First-principles data

Q: What does HSE06 hybrid DFT give for CsCuTe3 [C2/c]?
A: The E_form is -0.47 eV atom⁻¹.

Q: What does r2SCAN meta-GGA give for ScHf2Sb [I-4]?
A: The E_form is -0.52 eV atom⁻¹.

Q: What does HSE06 hybrid DFT give for Sr6PbO8 [Fm-3m]?
A: The E_form is -2.42 eV atom⁻¹.

Q: What does r2SCAN+rVV10 give for anorpiment (As2S3)?
A: The E_form is -0.17 eV atom⁻¹.
Experimentally, As2S3 (amorphous) has a formation enthalpy of -66.9 kJ/mol (298.15 K).

Task: estimate the r2SCAN+U result for Cu2CdO4 [I41/a].
Answer: E_form -0.85 eV atom⁻¹

Task: estimate the r2SCAN+rVV10 result for KHgI3 [Pna21].
Answer: E_form -0.88 eV atom⁻¹

Q: What does r2SCAN meta-GGA give for ordered Hf0.75Zr0.25N [R-3m]?
A: The E_form is -1.90 eV atom⁻¹.

Task: estimate the r2SCAN+rVV10 result for Ba4GeAs4 [P-43n].
Answer: E_form -1.21 eV atom⁻¹

Task: estimate the r2SCAN+rVV10 result for HgGeS [P21/m].
Answer: E_form -0.12 eV atom⁻¹

Q: What does r2SCAN meta-GGA give for PbSc2Te4 [C2/m]?
A: The E_form is -1.15 eV atom⁻¹.

Q: What does r2SCAN meta-GGA give for CoB [Pnma]?
A: The E_form is -0.29 eV atom⁻¹.

Task: estimate the r2SCAN+U result for TiSnO4 [P-421m].
Answer: E_form -2.60 eV atom⁻¹

Task: estimate the r2SCAN meta-GGA result for Mn5Ni8Sn3 [Pm-3m].
Answer: E_form -0.23 eV atom⁻¹

Task: estimate the r2SCAN+rVV10 result for CuAlSeS [I212121].
Answer: E_form -0.85 eV atom⁻¹

Task: estimate the vdW-DF-cx result for Sc2BiSe [R-3m].
Answer: E_form -1.20 eV atom⁻¹

Task: estimate the B3LYP result for ordered InAs0.25P0.75 [Amm2].
Answer: E_form -0.38 eV atom⁻¹

Task: estimate the r2SCAN meta-GGA result for GdNi7O12 [Im-3].
Answer: E_form -1.39 eV atom⁻¹

Q: What does r2SCAN meta-GGA give for Y3Mg5 [Cmmm]?
A: The E_form is -0.09 eV atom⁻¹.

Task: estimate the r2SCAN meta-GGA result for La2Al2Ge3 [R-3m].
Answer: E_form -0.67 eV atom⁻¹

Q: What does r2SCAN meta-GGA give for pyrochlore Lu2Sn2O7?
A: The E_form is -2.79 eV atom⁻¹.

Task: estimate the r2SCAN meta-GGA result for Mg2ZnN2 [I4/mmm].
Answer: E_form -0.67 eV atom⁻¹

Task: estimate the r2SCAN meta-GGA result for Lu2WO6 [P2/c].
Answer: E_form -3.28 eV atom⁻¹

Q: What does r2SCAN meta-GGA give for Au2ZnAl2 [P-3m1]?
A: The E_form is -0.36 eV atom⁻¹.

Q: What does r2SCANh give for ordered Hf0.875Ti0.125O2 [P1]?
A: The E_form is -3.74 eV atom⁻¹.

Q: What does r2SCAN+rVV10 give for BiSbSeBr [R-3m]?
A: The E_form is -0.45 eV atom⁻¹.

Q: What does r2SCAN meta-GGA give for tetragonal Mo5Si3 [I4/mcm]?
A: The E_form is -0.40 eV atom⁻¹.
Experimentally, it has a formation enthalpy of -285 kJ/mol (298 K).

Task: estimate the r2SCAN meta-GGA result for MnAuSn [F-43m].
Answer: E_form -0.26 eV atom⁻¹

Q: What does r2SCAN meta-GGA give for Sm3AlS6 [Cmc21]?
A: The E_form is -2.14 eV atom⁻¹.

Task: estimate the r2SCAN meta-GGA result for Mo3Si4 [I4/mmm].
Answer: E_form -0.20 eV atom⁻¹

Task: estimate the r2SCAN meta-GGA result for Zr3Al3C [Fd-3m].
Answer: E_form -0.63 eV atom⁻¹

Task: estimate the r2SCAN meta-GGA result for BaRh2Ga2 [Fddd].
Answer: E_form -0.75 eV atom⁻¹

Q: What does HSE06 hybrid DFT give for Rb2HgSnTe4 [I-42m]?
A: The E_form is -0.68 eV atom⁻¹.